MgZnCrO₄ [P4₃22]
functional: PBE+U
magnetization M: 0.29 μB/atom

VSSe, freestanding sheet
functional: PBE
magnetization M: 0.17 μB/atom

CuCrS₂ [R3m], (0001) biaxial strain, ε = +1%
functional: PBEsol+U
magnetization M: 0.75 μB/atom

Eu6O4Cl3Br [Pmn21]
functional: PBE+U
magnetization M: 3.00 μB/atom

LaBiFe2O6 [R32], at 5 GPa
functional: SCAN
magnetization M: 0.80 μB/atom

CrTiNbN3 [P-3m1], +3.6% uniaxial strain along [0001]
functional: PBEsol
magnetization M: 0.36 μB/atom

Fe6Co6PtNi [P4mm], at 4 GPa
functional: LDA
magnetization M: 1.96 μB/atom

Ca3V2O5F2 [I4/mmm]
functional: PBE+U
magnetization M: 0.00 μB/atom

MoCrB₄ [P6/mmm], uniaxial strain ∥ [11̄00]: +2.25%
functional: PBEsol
magnetization M: 0.00 μB/atom

RuNbO4 [Cmmm], at 5 GPa
functional: PBE
magnetization M: 0.10 μB/atom

hexagonal Gd2O3 [P-3m1], -1% biaxial strain in the (0001) plane
functional: LDA (VWN)
magnetization M: 2.80 μB/atom

K₂CuMn₃F₁₂ [R3̄m]
functional: r2SCAN
magnetization M: 0.73 μB/atom

Y2Mn2Se7 [Fd-3m]
functional: r2SCAN
remark: not the ground state
magnetization M: 0.57 μB/atom

CuCrTiTe₄ [Ima2]
functional: PBE
magnetization M: 0.42 μB/atom

Mg₂CoVO₆ [P2₁/m]
functional: r2SCAN
magnetization M: 0.00 μB/atom

Ca₂LaFeO₆ [R3̄]
functional: PBEsol+U
magnetization M: 0.30 μB/atom

cubic CoZrF₆ [Fm3̄m], (110) biaxial strain, ε = +2%
functional: HSE03
magnetization M: 0.38 μB/atom

TaCo₄Al [P3̄m1], antiferromagnetic order between adjacent (112̄0) planes
functional: PBE
remark: doubtful
magnetization M: 0.04 μB/atom

PdFe2Co [P3m1]
functional: WC
magnetization M: 1.81 μB/atom

ScFeGe [P-62m], -0.5% biaxial strain in the (10-10) plane
functional: LDA
magnetization M: 0.51 μB/atom

CaFe₂PAs [P3m1], at 4 GPa
functional: r2SCAN
magnetization M: 0.03 μB/atom

Cu₂CdSnO₄ [P3̄m1]
functional: PW91
magnetization M: 0.00 μB/atom

LuAgNi6O8 [R-3]
functional: PBE+U
magnetization M: 0.00 μB/atom

RuTiO₄ [Cmmm]
functional: r2SCAN
magnetization M: 0.33 μB/atom